DFT results

monoclinic GaAl(BO$_3$)$_2$ (space group P2/c) | HSE06 | calculated VBM–CBM gap 7.05 eV